DFT results

Crystal & Case & Functional & Result \\
\hline
pre-reactive complex for the protonolysis reaction Ta(CH$_3$O)$_4$(OH) + H$_2$O → Ta(CH$_3$O)$_3$(OH)$_2$ + CH$_3$OH in the gas phase & multiplicity = 1 & ωB97X-D3(BJ) & distance between the Ta and O atoms whose bond is broken in the reaction 1.92 Å; Mayer bond order (MBO) of the Ta–O bond cleaved during the reaction 1.07; distance between the H and O atoms whose bond is broken in the reaction 0.97 Å; Mayer bond order (MBO) of the H–O bond cleaved during the reaction 0.96; r(Ta–O) for the bond made in the reaction 2.40 Å; Ta-O Mayer bond order (bond formed by the reaction) 0.34 \\
reaction of Ta(CH$_3$O)$_4$(OH) with H$_2$O to form Ta(CH$_3$O)$_3$(OH)$_2$ and CH$_3$OH in the gas phase & - & ωB97X-D3(BJ) & distance between the newly bonded Ta and O atoms in the first product 1.94 Å; BO_Mayer(Ta–O) of the new bond in product 1 1.09; Hirshfeld stockholder charge on the first product's tantalum atom 0.87 e; new H–O bond length in the second product 0.96 Å; Mayer bond order of the second product's new hydrogen–oxygen bond 0.98 \\